Crystal & Space group & Case & Theory & Result \\
\hline
HfSiO4 & I4_1/amd & interstitial H & HSE06 & defect magnetic moment μ in the q = +1 state 0 μ_B; defect magnetic moment μ in the q = -1 state 0 μ_B \\
rhombohedral K2LiAlF6 (11-20) surface & R-3m & terminated by 2 F over K2LiAlF2, from the bulk band edges & r2SCAN & ionization potential 8.9 eV \\
4H-ZnS & P6_3mc & S-on-Zn antisite defect, Wyck. 2b, frac. coords. 1/3 2/3 0.25 & r2SCAN with HSE06 band edges & number of unpaired electrons (q = +2) 0.00; number of unpaired electrons (q = +1) 1; number of unpaired electrons (q = 0) 0.00; number of unpaired electrons (q = -1) 1; number of unpaired electrons (q = -2) 0.00 \\
TlNO3-III & Pnma & (010) surface, ending in half a plane of Tl over O, N2O4, O, 2 Tl and O & r2SCAN & outward relaxation of surface Tl atoms relative to the slab center -0.20 Å \\
Ag3AsSe4 & I-42m & (110) surface, ending in Se over 2 Ag and, on the other side, ending in AgAsSe2 over Se & r2SCAN+rVV10 & mean surface energy γ 0.42 J m-2; average tensile surface stress (τ11 + τ22)/2 1.1 N/m \\
cubic diamond (C) & - & H–Ge complex (H_{i}–Ge_{C}) & HSE06 & defect magnetic moment μ in the q = +1 state 0 μ_B; defect magnetic moment μ in the q = -1 state 0 μ_B \\
Al4SbAs3 & P-43m & (100) surface, ending in half a plane of Al over 2 As, from the bulk band edges & r2SCAN+rVV10 & ionization potential 5.7 eV \\
Ba4YPt3O12 (0 1 0) surface & C2/m & terminated by 2 O over 2 O and Ba4YPt3O4 & r2SCAN & E_surf 1.2 J m-2 \\